Computed values

ZnInGaO₄ (indium gallium zinc oxide) (R3m), Cr_Zn, ordered approximant, 1e20 defects/cc, each with charge +2 and 2 unpaired e⁻, excl. free-carrier scattering, directional avg.; PBEsol (partly with r2SCAN force constants) + T-matrix and Boltzmann transport (remark: the same calculation in r2SCAN missed its lab check on dopants that give free carriers; leaves out scattering by the defect's spin or reorientation; the real, disordered material conducts heat much less well); lattice thermal conductivity at 300 K (with only the defect's mass change): 23.0 W/(m K)
free-standing (111) slab of polar orthorhombic (Pca21) Hf₀.₅Zr₀.₅O₂ with 8 cation layers, 4 H₂O adsorbed for every 45 Å² of each face, alternately stacked Hf and Zr planes, polar direction parallel to c; r2SCAN+rVV10 (remark: not checked against measurements); polar displacement in the film's middle as a share of the bulk's (along the bulk's direction): 75 %; polar displacement of the cations relative to the anions in the film's middle (in-plane magnitude): 0.222 Å; polar displacement of the cations relative to the anions in the film's middle (toward the positive face): 0.058 Å
Si (silicon) (Fd-3m), Si-site B impurity at the 30-degree Shockley partial dislocation, Burgers vector 1/6⟨112⟩, line along ⟨110⟩, glide plane (111), core structure: glide set, with its core atoms paired along the line, one defect per 15.4 Å of line; HSE06 on r2SCAN geometries (remark: the same calculation in r2SCAN missed its lab check); binding energy to the dislocation (positive if they attract, charge -1): 0.26 eV
an O vacancy near the interface of amorphous HfO2 on monolayer WS2, 6.1 Å into the amorphous HfO2 from interface 1, at a site bonded to 3 Hf; HISS (remark: one site in one model; includes a wider rearrangement of the stack; not converged with the cell's size; a lower structure may be missing; the same calculation in HSE06 missed its lab check); effective correlation energy U (charge +1): 0.01 eV
hafnon (hafnium silicate), N_O, charge +2, spin 1/2, about C1 symmetry, nucleus: O with 1 Si at 1.60 Å and 2 Hf at 2.14 to 2.31 Å, 2.8 Å from the atom with the most spin; PBEsol on HSE06 geometries (remark: a lower, rearranged state exists); isotropic ¹⁷O hyperfine coupling a: -2.70 MHz; axial ¹⁷O hyperfine coupling b (A∥ = a + 2b): -6.47 MHz; quadrupole coupling eQVzz/h of ¹⁷O: -2.38 MHz; net spin on the atom (in its Voronoi cell): 0.038 electrons
amorphous mixed oxide of indium, gallium and zinc in the atomic proportions 2:3:1, Ga atom (bonded to 4 O; to 5 O without the defect; 2.44 Å from the defect) at an O vacancy (charge +2; the missing O was bonded to 2 Ga and 1 Zn; nearest metals Zn at 1.6 Å, Ga at 2.4 Å, Ga at 2.7 Å, Zn at 3.5 Å and Ga at 3.5 Å); r2SCAN meta-GGA (remark: not checked against measurements; a learned potential made the glass; without the cell's charged background, about 0.2 eV higher per unit of positive charge; with the core hole its sign may differ); initial-state Ga 1s binding-energy shift (relative to its element's mean in the defect-free film): -0.34 eV; initial-state Ga 1s binding-energy shift (relative to the same atom without the defect): -0.23 eV
CeO₂ (cerium dioxide) (Fm-3m), fluorite structure, (111)[11-2] shear, other stress components relaxed; r2SCAN meta-GGA; shear modulus (at small strain): 89 GPa
a-In-Ga-Zn-O (In:Ga:Zn = 3:1:2) containing an H_i defect, sample #4, 168 atoms; HSE06 hybrid DFT (remark: a learned potential made the glass; not checked against measurements; the RPA puts such levels lower in energy); transition level below conduction band (+1/-1, between each charge's most stable site, counting only the hydride at -1): -1.14 eV; transition level below conduction band (+1/-1, between each charge's most stable site): -0.74 eV